Computed values

Formula; Symmetry; System; Method; Remark; Result
ScInGaAlO6; Cm; -; MACE-MPA-0 (machine-learned potential); -; "G_Hill 25.96 GPa; Hill-averaged Young's modulus 72.90 GPa; Γ-point frequency of the computational cell's topmost phonon branch 707.8 1/cm; Poisson's ratio (Voigt–Reuss–Hill average) 0.404; longitudinal sound speed in the polycrystalline material 5.745 km s⁻¹; aggregate shear-wave velocity VS 2.306 km s⁻¹"
SiGe₅N₈; R-3m, No. 166; -; PBE+D3(BJ); doubtful: it includes the strain energy of another functional's geometry; enthalpy of mixing ΔH_mix from the Fd-3m end members Si₃N₄ and Ge₃N₄ 3.497 meV/atom
Ge₃Si; Pmm2, No. 25; P_Ge (site 3 of 3), under -3% of biaxial strain in the (100) plane ({110} on the underlying cubic axes), 1 in 48; r2SCAN+D3(BJ); -; calculated energy separation between the highest filled and lowest empty states 0.000 eV
MgZn2O3; Imm2; (010) surface, 9.7 Å film; SevenNet-0 (machine-learned potential); -; specific surface energy 0.92 J m⁻²
wurtzite MgSe; P6₃mc, No. 186; (11-20) face, 10.5 Å film; PBEsol+D3; doubtful: it includes the strain energy of another functional's geometry; specific surface energy 0.62 J m⁻²
α-Zr; P63/mmc; Nb substituting for Zr, 1 in 36; LDA; -; density of states within about 0.4 eV of the Fermi energy 1.124 states/eV per atom
PtSSe; P-3m1, No. 164; two-dimensional structure, 3 layers; PBE+D3(BJ); doubtful; conduction band minimum below the vacuum level 5.14 eV
BN; -; two-dimensional structure; MACE-MPA-0+D3(BJ) (machine-learned potential); -; mean in-plane stiffness (2D Young's modulus) 174.6 N/m
AlCrB₃; Cm, No. 8; -; PBEsol; -; ΔHf -0.12 eV atom⁻¹
SnNaN; P6₃mc, No. 186; (11-20) face, 5.0 Å film; PBEsol; -; calculated electronic band gap 0.77 eV
δ-Al₃Ni₂; P-3m1, No. 164; (0001) face, 9.8 Å film; MEAM (force field); -; specific surface energy 1.17 J m⁻²
GaTeCl; Pnnm, No. 58; two-dimensional structure, 2 layers; r2SCAN+D3(BJ); -; energy of cleavage 0.25 J m⁻²
TaN; P6₃/mmc, No. 194; (10-10) face, 7.7 Å film; r2SCAN+SOC; -; density of states within about 0.2 eV of the Fermi energy 0.383 states/eV per atom
bridgmanite (MgSiO₃); -; neutral V_Mg, 40-atom cell, from the pure elements; MACE-MPA-0 (machine-learned potential); -; formation energy E_f 7.12 eV
cuprite Cu₂O; -; (111) face, 9.8 Å film; MACE-MPA-0+D3(BJ) (machine-learned potential); -; specific surface energy 1.18 J m⁻²
LuGa3; Pm-3m; neutral Ga-on-Lu antisite, 32-atom cell; r²SCAN; -; density of states within about 0.4 eV of the Fermi energy 0.328 states/eV per atom
ScCd3; P63/mmc; (0001) surface, 12.0 Å film; PBEsol; -; calculated electronic band gap 0.00 eV
Co₃Fe₃Mn₂; R-3m, No. 166; -; LDA; doubtful: it includes the strain energy of another functional's geometry; ΔHf 0.11 eV atom⁻¹
Pt₂S₂SeTe; Pm, No. 6; I_Te, 1 in 4; PET-MAD-S 1.6 (machine-learned potential); doubtful: it includes the strain energy of another functional's geometry; substitutional energy 0.56 eV
Al₂CuIr; Cmme, No. 67; (110) face, 8.7 Å film; rev-vdW-DF2; -; density of states within about 0.2 eV of the Fermi energy 0.388 states/eV per atom
TiWO₄; Cmmm, No. 65; (100) face, 13.4 Å film; PET-OMAD-S (machine-learned potential); -; specific surface energy 1.11 J m⁻²
Mg2ZnAl2Si3N8; Pm; -; r²SCAN; -; conduction-band effective mass 0.38 mₑ
HfCu₂P₂; P-3m1, No. 164; (0001) face, 12.1 Å film; RPBE; -; vacuum work function 4.29 eV
SnGeS₄; I4₁/a, No. 88; two-dimensional structure, 1 layer; r²SCAN; -; ionisation energy 6.06 eV